Computed values

formula, case, theory, remark, result
O-site-doped In2O3 (Ia-3) with [Cl]/([Cl] + [O]) = 1.04% (4.8×10²⁰ cm⁻³), "periodically repeated neutral dopants, lattice constants fixed at the undoped r2SCAN values, no SOC", LAK on r²SCAN geometries, the same calculation in HSE06 missed its lab check, rise of the absorption edge (undoped host with as many electrons in rigid bands) 0.821 eV; optical effective mass (undoped host with as many electrons in rigid bands) 0.335 m_e; unscreened plasma energy (undoped host with as many electrons in rigid bands) 1.40 eV
"N-doped ZnSe (F-43m, 3.4×10²⁰ cm⁻³, 1.56% of Se sites substituted)", "periodically repeated neutral dopants, lattice constants fixed at the undoped r2SCAN values, no SOC", r²SCAN, the same calculation in HSE06 missed its lab check, rise of the absorption edge (undoped host with as many holes in rigid bands) 0.186 eV; optical effective mass (undoped host with as many holes in rigid bands) 0.680 m_e; unscreened plasma energy (undoped host with as many holes in rigid bands) 0.835 eV
Zn2SnO4 (P4122) with W at 6.25% of the Sn positions and a dopant density of 7.7×10^20 cm^-3, "periodically repeated neutral dopants, lattice constants fixed at the undoped r2SCAN values, no SOC", LAK on r²SCAN geometries, "the same calculation in HSE06 missed its lab check; dopant states pin the Fermi level, so the carrier count is an estimate", rise of the absorption edge (undoped host with as many electrons in rigid bands) 0.827 eV; optical effective mass (undoped host with as many electrons in rigid bands) 0.381 m_e; unscreened plasma energy (undoped host with as many electrons in rigid bands) 1.49 eV
"Al-doped CdTe (F-43m, 2.3×10²⁰ cm⁻³, 1.56% of Cd sites substituted)", "periodic dopant array, charge state q = 0, cell fixed to the undoped r2SCAN+rVV10 lattice, no SOC", LAK on r²SCAN geometries, the same calculation in HSE06 missed its lab check, rise of the absorption edge (undoped host with as many electrons in rigid bands) 0.819 eV; optical effective mass (undoped host with as many electrons in rigid bands) 0.276 m_e; unscreened plasma energy (undoped host with as many electrons in rigid bands) 1.06 eV